Simulation summary

According to r2SCAN+rVV10, an F atom (in C2F4; bonded to C; one of 4 alike) of reacted C2F4 (turned into C2HF4O (with OH from the slab, on Si)) on (101) face of alpha-cristobalite SiO2 carrying 4.9 hydroxyls per square nanometre as single silanols (at a coverage of 0.61/nm²) (remark: other products may be lower) has a bond length F-C of 1.37 Å and a height above the adsorbate-free surface's top heavy atom of 0.6 Å.
According to r2SCAN+rVV10, an F atom (in C2F3O2; bonded to C; one of 3 alike) of reacted CF3COOH (split into C2F3O2 (on Al) and H (on O)) on amorphous Al2O3 surface with OH at an areal density of 7.2 nm⁻² (at a coverage of 0.90/nm²) (remark: one small patch, and a learned potential made the glass; the surface is metastable, as it has a lower form; other products may be lower) has a bond length F-C of 1.34 Å and a height above the adsorbate-free surface's top heavy atom of 2.5 Å.